AlN(10-10), with one NH2 on each top Al and one H on each top N, after adsorbing 8.6 HCl per nm², 0.93 nm² cell / rev-vdW-DF2//r²SCAN+rVV10 / ΔE_vac vs. the unmodified surface (referenced to the potential deep in the slab): 1.80 eV
restructured bare (010)-oriented beta-Ga2O3 surface after exchanging 2.9 × 10¹⁴ O atoms/cm² for 2 F apiece, 1.37 nm² cell / rev-vdW-DF2//r²SCAN+rVV10 (remark: a rebuilt layer, which a real surface needn't reach) / ΔE_vac vs. the unmodified surface (referenced to the potential deep in the slab): -0.83 eV
F/NH-terminated β-Si3N4(0001) surface (6.0 F and 6.0 NH per nm²) after replacement of 4.0 N atoms per nm² with 3 F each, 1.50 nm² cell / rev-vdW-DF2//r²SCAN+rVV10 (remark: a rebuilt layer, which a real surface needn't reach) / ΔE_vac vs. the unmodified surface (referenced to the potential deep in the slab): 1.20 eV
initially clean, siloxane-capped alpha-quartz SiO2(0001) after adsorption of 4.9 × 10¹⁴ HF molecules/cm², 1.44 nm² cell / rev-vdW-DF2//r²SCAN+rVV10 (remark: a rebuilt layer, which a real surface needn't reach) / ΔE_vac vs. the unmodified surface (referenced to the potential deep in the slab): -0.06 eV
initially bare GaN(10-10), after adsorbing 3.0 HCl per nm², 0.99 nm² cell / rev-vdW-DF2//r²SCAN+rVV10 / ΔE_vac vs. the unmodified surface (referenced to the potential deep in the slab): 1.02 eV
initially bare amorphous HfO2, after adsorbing 5.0 HF per nm², 1.20 nm² cell / r²SCAN+rVV10 (remark: a rebuilt layer, which a real surface needn't reach; one patch of a glass that a learned potential made) / ΔE_vac vs. the unmodified surface (referenced to the potential deep in the slab): -0.04 eV
Cl-terminated Si(111) (one Cl per top Si atom) with 10.4 Cl per nm² additionally adsorbed, 1.15 nm² cell / HSE06//r²SCAN+rVV10 (remark: a rebuilt layer, which a real surface needn't reach; r2SCAN+rVV10 missed its lab check on level shifts) / ΔE_vac vs. the unmodified surface (referenced to the potential deep in the slab): 0.23 eV
initially bare wurtzite ZnO(10-10), after replacing 6.0 O per nm² by 2 F each, 1.34 nm² cell / r²SCAN+rVV10 / ΔE_vac vs. the unmodified surface (referenced to the potential deep in the slab): 1.32 eV
initially bare MgO(100) surface at HF coverage of 2.8 nm⁻², 1.41 nm² cell / r²SCAN+rVV10 (remark: a rebuilt layer, which a real surface needn't reach) / ΔE_vac vs. the unmodified surface (referenced to the potential deep in the slab): 0.64 eV
initially bare monoclinic ZrO2(-111), after adsorbing 1.5 HBr per nm², 1.33 nm² cell / r²SCAN+rVV10 / ΔE_vac vs. the unmodified surface (referenced to the potential deep in the slab): 0.31 eV
initially bare diamond(100), with symmetric dimers (2×1), after adsorbing 7.9 O per nm², 1.01 nm² cell / rev-vdW-DF2//r²SCAN+rVV10 (remark: a rebuilt layer, which a real surface needn't reach; r2SCAN+rVV10 missed its lab check on level shifts; r2SCAN+rVV10's magnetism here may be an artefact) / ΔE_vac vs. the unmodified surface (referenced to the potential deep in the slab): 1.15 eV
(111)-oriented bixbyite-phase In2O3 with HBr adsorbed on its previously bare surface at an areal density of 5.1 nm⁻², 1.78 nm² cell / HSE06//r²SCAN+rVV10 (remark: a rebuilt layer, which a real surface needn't reach) / ΔE_vac vs. the unmodified surface (referenced to the potential deep in the slab): 1.29 eV